Calculated properties

At the hybrid DFT (HSE06) level, the (010) facet of InCdLiSe3 [Cm] (d_slab = 8.4 Å) shows a calculated band gap of 2.70 eV. According to BEEF-vdW, PtNi2Cu5 [I4/mmm] has a calculated band gap of 0.00 eV.